Computed values

Task: estimate the DFT (r2SCAN) result for Ge2Si [#139] (remark: doubtful).
Answer: density of states within about 0.2 eV of the Fermi level 0.407 states/eV per atom

Q: What does AM05 give for CdZn3 [#139]?
A: The density of states within about 0.2 eV of the Fermi level is 0.304 states/eV per atom and the mean Fermi velocity is 13.77 10⁵ m/s.

Task: estimate the PW91 result for ZrHfC2 [#123].
Answer: density of states within about 0.2 eV of the Fermi level 0.139 states/eV per atom

Task: estimate the DFT-PBE result for L10 CuAu [#123].
Answer: density of states within about 0.2 eV of the Fermi level 0.315 states/eV per atom and mean Fermi velocity 11.12 10⁵ m/s

Q: What does DFT-PBE give for diamond-cubic germanium (remark: doubtful)?
A: The density of states within about 0.2 eV of the Fermi level is 0.031 states/eV per atom.

Task: estimate the DFT (LDA) result for B2 RuSc.
Answer: density of states within about 0.2 eV of the Fermi level 0.896 states/eV per atom, mean Fermi velocity 5.329 10⁵ m/s, Drude plasma energy (mean over directions) 7.550 eV and resistivity times mean free path, ρλ (mean over directions) 6.261 10⁻¹⁶ Ω m²

Q: What does PBE+D3(BJ) give for GaSbCl [#164]?
A: The density of states within about 0.2 eV of the Fermi level is 0.333 states/eV per atom.

Q: What does DFT-PBEsol give for rock-salt vanadium(IV) carbide [#225]?
A: The density of states within about 0.2 eV of the Fermi level is 0.551 states/eV per atom and the mean Fermi velocity is 4.760 10⁵ m/s.

Q: What does DFT-PBEsol give for a 2D form of SnSSe (in the unit cell of WSSe)?
A: The density of states within about 0.2 eV of the Fermi level is 0.608 states/eV per atom.

Q: What does DFT-PBE give for InNbP2I2 [P2/m]?
A: The density of states within about 0.2 eV of the Fermi level is 0.533 states/eV per atom.

Task: estimate the WC result for D03 Fe3Ga [Fm-3m] (at 5 GPa).
Answer: density of states within about 0.2 eV of the Fermi level 0.833 states/eV per atom, mean Fermi velocity 2.491 10⁵ m/s, spin polarisation near the Fermi level -32.99 % and largest spin moment on one atom 2.367 μB
In the lab, Fe3Ga (Fm-3m) at ambient pressure shows an ordered moment of 1.5 μB (for Fe, 298 K, site A).

Q: What does DFT (r2SCAN) give for RuCS [Pmn21]?
A: The density of states within about 0.2 eV of the Fermi level is 0.201 states/eV per atom.

Q: What does DFT-PBE give for WC-type hafnium monosulfide (remark: doubtful)?
A: The density of states within about 0.2 eV of the Fermi level is 0.066 states/eV per atom.

Q: What does DFT (r2SCAN) give for delta-niobium(III) nitride?
A: The density of states within about 0.2 eV of the Fermi level is 0.440 states/eV per atom and the mean Fermi velocity is 8.753 10⁵ m/s.

Task: estimate the DFT-PBE result for InCo4P [#187] (in the unit cell of Co4GeP).
Answer: density of states within about 0.2 eV of the Fermi level 1.105 states/eV per atom

Task: estimate the GFN1-xTB (tight binding) result for carborundum (SiC) [#44].
Answer: density of states within about 0.2 eV of the Fermi level 0.130 states/eV per atom